Calculated properties

We ran SevenNet-l3i5 (machine-learned potential) on orthorhombic Ag₂CdIn (space group #25) and found that its formation enthalpy is -0.04 eV per atom.

We ran PBE+D3(BJ) on tetragonal Cd₂PbSe₃ (space group #119) and found that its lowest optical-branch frequency at the BZ center (negative for an imaginary mode) is 15.42 cm-1.

We ran PBE+U on orthorhombic BaLaNiO₄ (space group #63) and found that its formation enthalpy is -2.61 eV per atom.

We ran PBE on orthorhombic GeO₄Si (space group #65) (fixed SnSiO₄ cell) and found that its lowest optical-branch frequency at the BZ center (negative for an imaginary mode) is 125.7 cm-1.

When trigonal S₈SnWZr₂ (space group #156) is calculated with optB88-vdW, the formation enthalpy is -1.18 eV per atom.

We ran PBEsol on a two-dimensional structure of MoSe₄W (uniaxially strained in-plane by +0.75%, normal to a shortest lattice vector) and found that its lowest optical-branch frequency at the BZ center (negative for an imaginary mode) is 101.3 cm-1.

When rhombohedral HLiNb₂O₆ (space group #146) (pressure: 1.5 GPa) is calculated with PBEsol, the volume is 9.5 Å3/atom.

When trigonal MnSSeZn (space group #156) (ε_biax = -0.8% in the (0001) plane) is calculated with PBE, the cell parameter a is 3.978 Å, the cell parameter along the c axis is 26.53 Å, the density is 4.226 g/cc, the ⟨d_NN⟩ is 2.432 Å, the shortest bond length from Zn to its first coordination sphere is 2.362 Å and the first-shell Zn bond distance (max.) is 2.476 Å.

When Ge9Si (space group R3m) (+2.4% biaxial strain in the (0001) plane, other dimensions held) is calculated with PET-OMAD-S (machine-learned potential), the energy relative to the unstrained structure is 12.71 meV per atom and the average in-plane normal stress (+ tensile, − compressive) is 3.516 GPa.

When orthorhombic HfSi₄TaZr₂ (space group #47) (pressure: 4.5 GPa) is calculated with PBEsol, the electronic DOS in a window of about ±0.2 eV centered on the Fermi energy is 0.484 states/eV per atom.

We ran PET-MAD-S 1.6 (machine-learned potential) on trigonal K₂PPb₂Sb (space group #156) and found that its G_Hill is 15.39 GPa, its E_Hill is 38.16 GPa, its stiffness matrix element C11 is 44.46 GPa, its stiffness matrix element C12 is 14.69 GPa, its stiffness matrix element C13 is 15.90 GPa and its stiffness matrix element C33 is 38.27 GPa.

When a two-dimensional structure of AsGaP₂ (ε_xx = +1.5%, other strain components zero, x ∥ shortest lattice vector) is calculated with HSE06@PBE (remark: doubtful), the E_vac − E_VBM is 6.16 eV.

We ran PBEsol on monoclinic P₂Pb₂S₇ (space group #5) (+1% [001] uniaxial strain) and found that its first-shell P bond distance (max.) is 2.153 Å and its mean transverse normal strain is -0.464 %.

When tetragonal CdKSb (space group #129) (ε_biax = +2% in the (001) plane) is calculated with PBE0, the calculated electronic band gap is 0.00 eV.

We ran LAK on tetragonal Al₂O₆PbTi (space group #121) (remark: doubtful: it includes the strain energy of another functional's geometry) and found that its formation enthalpy is -2.65 eV per atom.

We ran Stillinger-Weber (force field) on trigonal CdSe₂Zn (space group #156) and found that its volume is 25.1 Å3/atom.